DFT results

Mn on Ga's site in zinc-blende GaP (F-43m) was studied in DD-RSH-CAM, where its closest manganese–phosphorus distance, charge state 0 equals 2.42 angstrom, its off-center distance of the Mn dopant, charge state 0 equals 0.04 angstrom, its closest manganese–phosphorus distance, charge state -1 equals 2.43 angstrom and its off-center distance of the Mn dopant, charge state -1 equals 0.04 angstrom.